transition-state theory on rev-vdW-DF2//r2SCAN+rVV10 gives the reaction Hf(MeCp)2Me2 → C14H19Hf* + H* (by C-H scission; Hf(MeCp)2Me2 = dimethylbis(methylcyclopentadienyl)hafnium) at a full inhibitor layer of butanethiol (bound by BuSH → C4H9S* + ½ H2; 6.1 per nm²), less one molecule per cell, on bare W(110) (1.48 nm² cell, gas at 10 Pa) (remark: not checked against measurements; a product has no bond to the surface, and might desorb; assumes that the H is carried off; the reference layer relaxed to a lower form; with estimated vibrations) a base-10 logarithm of the per-site net rate in s⁻¹ at 150 °C, assuming no competing reactions of -23.2, a base-10 logarithm of the per-site net rate in s⁻¹ at 250 °C, assuming no competing reactions of -19.4 and a base-10 logarithm of the per-site net rate in s⁻¹ at 350 °C, assuming no competing reactions of -16.8.
transition-state theory on optB88-vdW//r2SCAN+rVV10 gives the reaction SiH(NMe2)3 → Si(NMe2)3* + H* (SiH(NMe2)3 = tris(dimethylamino)silane) at a full inhibitor layer of butanethiol (bound by BuSH → C4H9S* + ½ H2; 6.1 per nm²) on bare (111) face of copper (lateral cell area 1.48 nm², under 10 Pa of gas) (remark: not checked against measurements; a structure isn't fully relaxed; a surface atom is drawn up, over an unknown barrier; from a constrained structure, not a true saddle; its electronic state is in doubt; the final products' energy is unknown; with estimated vibrations) a base-10 logarithm of the per-site net rate in s⁻¹ at 150 °C, assuming no competing reactions of -38.7, a base-10 logarithm of the per-site net rate in s⁻¹ at 250 °C, assuming no competing reactions of -31.8 and a base-10 logarithm of the per-site net rate in s⁻¹ at 350 °C, assuming no competing reactions of -27.0.
r2SCAN+rVV10 predicts that the reaction Hf(NMe2)4 → HfC8H24N4(H)* (in which the surface's O-H bond parts, with what it took from the surface in brackets; Hf(NMe2)4 = tetrakis(dimethylamido)hafnium) at a full inhibitor layer of butanoic acid (bound by nPrCOOH + OH* → C4H7O2* + H2O; 5.0 per nm²) on amorphous HfO2 with 6.7 OH per nm² (1.19 nm² cell) (remark: not checked against measurements; a higher saddle may lie on the way; a surface atom is drawn up, over an unknown barrier; an unconfirmed saddle; one patch of a glass that a learned potential made) has a transition-state energy relative to the separated reactants of 2.48 eV and an activation barrier relative to the adsorbed state of 3.18 eV.
rev-vdW-DF2//r2SCAN+rVV10 predicts that the reaction Ru(tmm)(CO)3 → Ru(tmm)(CO)2* + CO* (Ru(tmm)(CO)3 = tricarbonyl(trimethylenemethane)ruthenium) at a full inhibitor layer of 1-octanethiol (bound by OctSH → C8H17S* + ½ H2; 5.6 per nm²), less one molecule per cell, on bare TiN(100) (1.78 nm² cell) (remark: not checked against measurements; a higher saddle may lie on the way; from a constrained structure, not a true saddle; its electronic state is in doubt; the reference layer relaxed to a lower form) has an activation barrier relative to the adsorbed state of 2.81 eV.
r2SCAN+rVV10 gives HfCl4 adsorbed on a full inhibitor layer of butanethiol (bound by BuSH → C4H9S* + ½ H2; 5.7 per nm²), less one molecule per cell, on Ru(0001), with a quarter layer of O in hcp hollows (2×2) (1.76 nm² cell) (remark: not checked against measurements; the reference layer relaxed to a lower form) a molecular adsorption energy (negative if bound) of -0.36 eV.
transition-state theory on rev-vdW-DF2//r2SCAN+rVV10 predicts that dicarbonyl(cyclopentadienyl)cobalt adsorbed on a full inhibitor layer of acetic acid (bound by AcOH + OH* → C2H3O2* + H2O; 0.7 per nm²) on methylated amorphous SiO2 with 2.8 Si-CH3/nm² and 1.4 OH/nm² (model of SiOCH) (lateral cell area 1.45 nm², under 10 Pa of gas) (remark: not checked against measurements; one patch of a glass that a learned potential made; the slab may have a lower form; with estimated vibrations) has a log10 of the equilibrium fractional coverage by the intact molecule at 250 °C, ignoring reactions of -8.4.
HSE06-D3(BJ)//r2SCAN+rVV10 predicts that bis(ethylcyclopentadienyl)ruthenium adsorbed on a full inhibitor layer of butanethiol (bound by BuSH + OH* → C4H9S* + H2O; 5.5 per nm²), less one molecule per cell, on hydroxylated (0001) surface of wurtzite ZnO with 5.6 bridging OH groups per nm² (1.44 nm² supercell) (remark: not checked against measurements; the polar slab has an unscreened field) has a molecular adsorption energy (negative if bound) of -0.56 eV.
transition-state theory on ωB97M-V//r2SCAN+rVV10 predicts that trimethoxy(propyl)silane adsorbed on β-Si3N4(0001) with 6.0 OH and 6.0 NH per nm² (1.50 nm² cell, gas at 10 Pa) (remark: not checked against measurements; the slab has a lower form) has a log10 of the equilibrium fractional coverage by the intact molecule at 250 °C, ignoring reactions of -5.3.